DFT results

Task: estimate the rSCAN result for monoclinic VNbTa10 (C2/m, #12) (remark: doubtful: it includes the strain energy of another functional's geometry).
Answer: ΔE_mix vs. P2/m Ta5Nb and P2/m Ta5V 2.275 meV/atom

Q: What does DFT (PBEsol) give for a (110) slab of cubic LaMg3 (Fm-3m, #225) (5.3 Å film)?
A: The average nearest-neighbor distance ⟨d_NN⟩ is 3.199 Å, the height difference between the highest and lowest nuclei in the film is 3.504 Å and the shortest interatomic distance d_min is 3.175 Å.

Q: What does DFT (PBE) give for the Li_Mg defect (next to 1 Ge and 3 Si) in rhombohedral Mg4SiGe (R-3m, #166) (under +1.6% of biaxial strain in the (0001) plane ({111} on the underlying cubic axes), 25% Li)?
A: The calculated energy gap between occupied and unoccupied states is 0.000 eV and the calculated max. energy gap near E_F is 0.205 eV.

Q: What does DFT (PBE) give for Al substituting for Si in GeSiC2 (R3m) (1 in 7)?
A: The a-axis lattice constant is 3.175 Å, the lattice parameter c is 16.38 Å, the average distance from the impurity site to the 3 nearest atoms is 2.033 Å and the change in cell volume per atom is 0.910 %.

Task: estimate the rVV10 result for TiSnS4 (P2/m).
Answer: calculated E_gap 0.0 eV

Task: estimate the DFT (PBEsol) result for a (11-20) slab of rhombohedral PbTl (R-3m, #166) (10.3 Å film).
Answer: N(E) within ~0.2 eV of E_F 0.414 states/eV per atom

Q: What does DFT (PBEsol) give for a neutral Cd vacancy (next to 4 S) in Cd5HgS5Se (P31m) (36-atom cell, from the pure elements) (remark: doubtful)?
A: The ΔE_f is 3.8 eV.

Q: What does DFT (PBE) give for the C_i (q = 0) defect in hexagonal MoNbN2 (P-6m2, #187) (36-atom cell)?
A: The N(E) within ~0.4 eV of E_F is 0.447 states/eV per atom.

Task: estimate the DFT (PBEsol) result for a neutral Se vacancy (next to 2 Al and 1 Ga) in a sheet of Al2InGaSe4 (32-atom cell) (remark: doubtful).
Answer: E_vac − E_VBM 5.6 eV

Q: What does PET-OMat-S (machine-learned potential) give for a (010) slab of orthorhombic NiMnP (Pnma, #62) (3.4 Å film)?
A: The surface formation energy is 1.7 J/m^2.

Q: What does DFT (PBE) give for monoclinic Al8TaTi3 (Cm, #8)?
A: The N(E) within ~0.4 eV of E_F is 0.436 states/eV per atom.

Q: What does r²SCAN+D3(BJ) give for a (11-20) slab of rhombohedral Ga2S3 (R-3c, #167) (9.3 Å film)?
A: The E_vac − E_VBM is 6.6 eV.

Q: What does HSE06 hybrid DFT give for tetragonal VTiO4 (I-4m2, #119)?
A: The maximum site-projected spin moment is 0.816 μ_B.

Task: estimate the PET-OMat-S (machine-learned potential) result for TiTaSi4 (Amm2).
Answer: formation enthalpy -0.4 eV atom⁻¹

Task: estimate the SevenNet-0 (machine-learned potential) result for the In_Cd defect in rhombohedral SnCdS3 (R-3, #148) (1 in 6).
Answer: energy of substitution -0.1 eV

Task: estimate the HSE06 hybrid DFT result for a (11-20) slab of trigonal GaScN2 (P3m1, #156) (6.8 Å film).
Answer: calculated E_gap 3.0 eV

Q: What does DFT-LDA give for orthorhombic Zn2CdMgTe4 (Pmm2, #25)?
A: The calculated E_gap is 1.0 eV.

Q: What does HSE06@PBE give for a two-dimensional structure of monoclinic GaInSe2 (C2/m, #12) (1 layer)?
A: The calculated smallest valence-to-conduction band gap at the same k-point is 2.165 eV.

Task: estimate the PET-OMat-S+D3(BJ) (machine-learned potential) result for In2GaAl3P6 (Cm).
Answer: Voigt–Reuss–Hill shear modulus 40.06 GPa, Young's modulus (Voigt–Reuss–Hill average) 102.7 GPa, highest Gamma-point phonon wavenumber of the calculated cell 426.3 1/cm and ΔE_mix vs. R3m GaAlP2 and R3m InAlP2 -2.450 meV/atom

Q: What does DFT (PBEsol) give for a (010) slab of monoclinic AlGa3As3Sb (Cm, #8) (4.1 Å film)?
A: The calculated E_gap is 1.5 eV.

Task: estimate the PBE0@PBE result for a (110) slab of chalcopyrite ZnGeAs2 (I-42d, #122) (7.9 Å film).
Answer: E_vac − E_VBM 5.6 eV

Experimentally, VO2 (P21/c) has a work function of 4.81 eV.
Q: What does DFT (PBE) give for a (100) slab of rutile VO2 (6.9 Å film)?
A: The E_vac − E_F is 5.8 eV.

Task: estimate the DFT (PBE) result for a slab model of the (001) surface of Mo2WSi6 (about 10 Å thick ({100} on the underlying tetragonal axes)).
Answer: N(E) within ~0.2 eV of E_F 0.500 states/eV per atom

Task: estimate the DFT (PBEsol) result for rhombohedral Bi2LiKO6 (R32, #155) (remark: doubtful: the gap is so narrow that the bands may be inverted).
Answer: hole effective mass (harmonic mean over directions) 2.897 m_e

Task: estimate the PBE+D3 result for monoclinic Zn5Mg3Cd2Te10 (Pm, #6) (remark: doubtful: it includes the strain energy of another functional's geometry).
Answer: formation enthalpy -0.5 eV atom⁻¹

Task: estimate the DFT (PBEsol) result for a slab model of the (001) surface of TaSi2 (about 8 Å thick, with Al for the outermost Si).
Answer: N(E) within ~0.2 eV of E_F 0.274 states/eV per atom

Task: estimate the optB88-vdW result for the O_N defect (site 1 of 2) in monoclinic Zr2HfN3 (C2/m, #12) (16.7% O).
Answer: N(E) within ~0.4 eV of E_F 0.340 states/eV per atom

Q: What does PET-OMat-S (machine-learned potential) give for a (110) slab of tetragonal Al3Ag2Ni (P4/mmm, #123) (6.3 Å film)?
A: The surface formation energy is 1.0 J/m^2.

Q: What does PBE+D3(BJ) give for trigonal GaIn2B3N3P3 (P31m, #157) (remark: doubtful: it includes the strain energy of another functional's geometry)?
A: The ΔE_mix vs. P3m1 InBNP and P3m1 GaBNP is -1.979 meV/atom.

Q: What does DFT (PBE) give for the Si_i (q = 0) defect in monoclinic Ti3HfSi4 (Pm, #6) (32-atom cell, from the pure elements) (remark: doubtful: it includes the strain energy of another functional's geometry)?
A: The ΔE_f is 4.2 eV.

Task: estimate the HSE06 hybrid DFT result for monoclinic PtHfS4 (P2/m, #10).
Answer: calculated smallest valence-to-conduction band gap at the same k-point 1.841 eV

Task: estimate the DFT (PBE) result for the V_Hf (q = 0) defect in monoclinic TiZr2HfSi4 (Pm, #6) (32-atom cell).
Answer: N(E) within ~0.4 eV of E_F 0.425 states/eV per atom